Q: What does RPBE//rev-vdW-DF2 give for the reaction TiCp(NH)Cl* → TiCpCl* + NH* on N/Ti-terminated TiN(100) (remark: this method puts whole depositions too far uphill)?
A: The reaction energy with each species adsorbed separately is 1.64 eV.

Q: What does optB88-vdW//rev-vdW-DF2 give for the reaction Al(N(CH3)2)3* → Al(N(CH3)2)2* + N(CH3)2* on Al-terminated θ-CuAl2(001) (remark: this method puts whole depositions too far uphill)?
A: The reaction energy with each species adsorbed separately is 0.06 eV.

Task: estimate the RPBE//rev-vdW-DF2 result for SiCl2I* → SiCl2* + I* on the Si-terminated NiSi2(111) surface (remark: not checked against measurements).
Answer: reaction energy with each species adsorbed separately -0.08 eV

Q: What does rev-vdW-DF2 give for the surface reaction *HF → *F + *H on the Ru(0001) surface already carrying 9.8 fluorine atoms per nm² (simulation cell of 1.02 nm² in the surface plane) (remark: not checked against measurements; an adsorbed state may be short-lived)?
A: The reaction energy with each species adsorbed separately is 0.47 eV.

Task: estimate the optB88-vdW//rev-vdW-DF2 result for the bond-breaking step that turns adsorbed CH3CH into adsorbed CH3C plus hydrogen adatom on Al/Co-terminated CoAl(110) (remark: not checked against measurements).
Answer: reaction energy with each species adsorbed separately -0.79 eV

Q: What does rev-vdW-DF2 give for Al(CH3CH(CH2)CH3)2Cl → Al(CH3CH(CH2)CH3)2 + Cl (all species adsorbed, Al3Ti(110), Al termination) (remark: this method puts whole depositions too far uphill)?
A: The reaction energy with each species adsorbed separately is 0.10 eV.

Task: estimate the HSE06-D3(BJ)//r2SCAN+rVV10 result for the reaction O-MoF5* + H2O → O-MoF4(OH)* + HF (co-reactant's ligand exchange; following O-H* + MoF6 → O-MoF5* + HF; the grafted Mo is bonded to one O of the surface) on hydroxylated α-Al2O3(0001) surface (15.3 bridging OH nm⁻²) (1.37 nm² slab cell) (remark: not checked against measurements; other bonds change too).
Answer: overall reaction energy, from separated reactants to separated products -0.57 eV and desorption energy E_des (gaseous product) 0.02 eV

Q: What does rev-vdW-DF2 give for the reaction C2H4* → CH2CH* + H* on Pt(111) (remark: not checked against measurements)?
A: The reaction energy with each species adsorbed separately is 0.05 eV.

Q: What does optB88-vdW//rev-vdW-DF2 give for the Ta(CH3O)* → Ta* + CH3O* step on silicon-terminated TaSi2(10-12) (remark: this method puts whole depositions too far uphill)?
A: The reaction energy with each species adsorbed separately is 1.04 eV.

Task: estimate the optB88-vdW//rev-vdW-DF2 result for the reaction Hf(N(CH3)2)(NH)* → Hf(N(CH3)2)* + NH* on Hf/N-terminated HfN(100) (remark: this method puts whole depositions too far uphill; the program warned about an electronic state).
Answer: reaction energy with each species adsorbed separately 2.23 eV

Task: estimate the optB88-vdW//rev-vdW-DF2 result for the dissociation step *CH3C → *CH3 + *C on the (111) facet of Ni (remark: not checked against measurements).
Answer: reaction energy with each species adsorbed separately 1.08 eV

Q: What does rev-vdW-DF2 give for Mo(PF)F2* → Mo(PF)F* + F* on Mo(110) (remark: this method puts whole depositions too far uphill)?
A: The reaction energy with each species adsorbed separately is -0.27 eV.

Q: What does r2SCAN+rVV10 give for the reaction O-H* + Hf(NMe2)4 → O-Hf(NMe2)3* + HNMe2 (Hf(NMe2)4 = tetrakis(dimethylamido)hafnium) at a full inhibitor layer of butanethiol (bound by BuSH + OH* → C4H9S* + H2O; 3.3 per nm²) on amorphous HfO2 film surface with an areal OH density of 6.7/nm² (lateral cell area: 1.19 nm²) (remark: not checked against measurements; one patch of a glass that a learned potential made)?
A: The reaction energy from the separated reactants to the adsorbed products is -0.82 eV and the energy of the separated products relative to the separated reactants is -1.07 eV.

Q: What does optB88-vdW//rev-vdW-DF2 give for the reaction Ni(tmeda)(C2H5)Cl* → Ni(tmeda)Cl* + C2H5* on Al/Ni-terminated NiAl(110) (tmeda: tetramethylethylenediamine) (remark: this method puts whole depositions too far uphill)?
A: The reaction energy with each species adsorbed separately is -0.78 eV.

Task: estimate the PBE0-D3(BJ) on r2SCAN+rVV10 geometries result for the reaction Si-O + HCl → Si-Cl + H-O of one molecule with one Si-O bond in organosilicate glass (SiCOH) with CH3/Si = 2/3 (Si27C18O45H54 model) (mean of representative bonds, n = 3) (remark: the same calculation in r2SCAN+rVV10 missed its lab check on reaction energies; the glass is a bond-switching model).
Answer: ΔEr with respect to the isolated gas molecule and the empty glass host (exothermic if < 0) 0.44 eV

Task: estimate the RPBE//rev-vdW-DF2 result for CCCCC(a) → CCC(a) + C2(a), RhAl(110), Al/Rh termination (remark: not checked against measurements).
Answer: reaction energy with each species adsorbed separately 0.58 eV

Q: What does r2SCAN+rVV10//rev-vdW-DF2 give for the reaction CO2* → CO* + O* on Si-terminated PtSi(011) (axes b < a < c) (remark: not checked against measurements; the surface itself rearranges)?
A: The reaction energy with each species adsorbed separately is 0.15 eV.

Task: estimate the optB88-vdW//r2SCAN+rVV10 result for the reaction [C5H7O2]* + Mo(MeCp)(CO)2(NO) → [C5H7O2]Mo(MeCp)(CO)(NO)* + CO (Mo(MeCp)(CO)2(NO) = dicarbonyl(methylcyclopentadienyl)(nitrosyl)molybdenum) at a full inhibitor layer of acetylacetone (enol) (bound by Hacac + NH2* → C5H7O2* + NH3; 3.4 per nm²) on a-Si3N4 slab terminated by NH2 (4.3 nm⁻²) and NH (4.3 nm⁻²) (lateral cell area: 1.16 nm²) (remark: not checked against measurements; its edge-sharing tetrahedra may be unusually reactive; one patch of a glass that a learned potential made; the slab has a lower form).
Answer: reaction energy from the separated reactants to the adsorbed products 0.25 eV and energy of the separated products relative to the separated reactants 0.45 eV

Task: estimate the rev-vdW-DF2 result for Si-terminated CoSi2(111): SiHOC(CH3)(CHC(CH3)(O))* -> SiOC(CH3)(CHC(CH3)(O))* + H* (remark: not checked against measurements).
Answer: reaction energy with each species adsorbed separately 0.27 eV

Q: What does r2SCAN+rVV10//rev-vdW-DF2 give for Al(C2H5)2Cl* → Al(C2H5)Cl* + C2H5* on Al-terminated RuAl(100) (remark: this method puts whole depositions too far uphill)?
A: The reaction energy with each species adsorbed separately is 0.58 eV.

Task: estimate the rev-vdW-DF2//r2SCAN+rVV10 result for the reaction O-[C5H15N2Si]* + MoO2Cl2 → O-MoOCl2(O[C5H15N2Si])* at a full inhibitor layer of tris(dimethylamino)(methyl)silane (bound by SiMe(NMe2)3 + H* → SiC5H15N2* + C2H7N; 1.4 per nm²) on amorphous SiO2 film surface with an areal OH density of 4.1/nm² (lateral cell area: 1.45 nm²) (remark: not checked against measurements; one patch of a glass that a learned potential made; other bonds change too; the slab has a lower form).
Answer: reaction energy from the separated reactants to the adsorbed products -0.72 eV

Task: estimate the HSE06-D3(BJ)//r2SCAN+rVV10 result for the reaction H* + H* → H2(g) (recombinative desorption) at the two atoms of one dimer (Si-H and Si-H) on Si(001)-(2×1)-H surface, one Sn atom located just below the surface reaction site (2.36 nm² slab cell) (remark: not checked against measurements).
Answer: overall reaction energy, products separated 2.13 eV, ΔE(ads. products), pre-desorption reaction energy 2.05 eV and desorption energy E_des (gaseous product) 0.08 eV

Task: estimate the rev-vdW-DF2 result for Al(C2H5)3* + ScCl3* → Al(C2H5)3Cl* + ScCl2* on Al3Sc(111) (Al/Sc termination) (remark: this method puts whole depositions too far uphill).
Answer: reaction energy with each species adsorbed separately 1.12 eV

Task: estimate the rev-vdW-DF2 result for CO2* → CO* + O* on Rh(211) (remark: not checked against measurements).
Answer: reaction energy with each species adsorbed separately -0.62 eV

Q: What does optB88-vdW//rev-vdW-DF2 give for the reaction WO2Br2* → WO2Br* + Br* on W(110) (remark: this method puts whole depositions too far uphill; a bond is so stretched that an adsorbate may be little more than its pieces)?
A: The reaction energy with each species adsorbed separately is -0.24 eV.

Task: estimate the optB88-vdW//rev-vdW-DF2 result for the reaction IrF6* + Al* → IrF5* + AlF* on Al/Ir-terminated IrAl(110) (remark: this method puts whole depositions too far uphill; the surface itself rearranges).
Answer: reaction energy with each species adsorbed separately -3.60 eV

Task: estimate the optB88-vdW//rev-vdW-DF2 result for the dissociation of Al(N(CH3)2)2I* into Al(N(CH3)2)2* and I* on Al-terminated γ-TiAl(110) (remark: this method puts whole depositions too far uphill).
Answer: reaction energy with each species adsorbed separately 0.19 eV

Q: What does RPBE//rev-vdW-DF2 give for the bond-breaking step that turns adsorbed SiCl2I into adsorbed SiClI plus chlorine adatom on Co/Si-terminated CoSi(100) (remark: not checked against measurements)?
A: The reaction energy with each species adsorbed separately is 0.21 eV.

Q: What does RPBE//rev-vdW-DF2 give for *Mo(NH)F2 → *MoF2 + *NH on β-Mo2N(001) (Mo/N-terminated) (remark: this method puts whole depositions too far uphill)?
A: The reaction energy with each species adsorbed separately is 0.41 eV.

Task: estimate the rev-vdW-DF2//r2SCAN+rVV10 result for the reaction Zr(NMe2)4 → Zr(NMe2)3* + NMe2* (Zr(NMe2)4 = tetrakis(dimethylamido)zirconium) at a full inhibitor layer of (dimethylamino)trimethylsilane (bound by SiMe3(NMe2) + H* → SiC3H9* + C2H7N; 3.0 per nm²), less one molecule per cell, on hydroxylated monoclinic ZrO2(-111), with 4.5 bridging OH per nm² (1.33 nm² cell) (remark: not checked against measurements; other bonds change too).
Answer: reaction energy from the separated reactants to the adsorbed products -1.16 eV

Q: What does rev-vdW-DF2 give for the decomposition of adsorbed SiI3CH3 to adsorbed SiI2CH3 and adsorbed I on the silicon-terminated (10-11) face of hexagonal MoSi2 (remark: not checked against measurements; the surface itself rearranges)?
A: The reaction energy with each species adsorbed separately is -1.30 eV.

Task: estimate the rev-vdW-DF2 result for the reaction Cu(iPr-amd)* → Cu* + iPr-amd* on Cu(111) (iPr-amd: N,N'-diisopropylacetamidinate) (remark: this method puts whole depositions too far uphill).
Answer: reaction energy with each species adsorbed separately 0.18 eV